amorphous SiO2 with 4.1 OH per nm², C atom (in C4H12N2Sn; bonded to 3 H and N; one of 4 alike) of the adsorbed product of the step O-H* + O-Sn(NMe2)3* → (O)2Sn(NMe2)2* + HNMe2 (earlier: Sn(NMe2)4 binds at O-H and loses NMe2 as HNMe2), coverage 0.69 per nm²; r²SCAN ΔSCF on r²SCAN+rVV10 geometries (remark: its lab check passed, but had no case like this; one small patch, and a learned potential made the glass; the surface is metastable, as it has a lower form; the product may have lower forms); C 1s core ionization energy (relative to the vacuum level of the surface with no adsorbate, calibrated using one experimental peak): 291.64 eV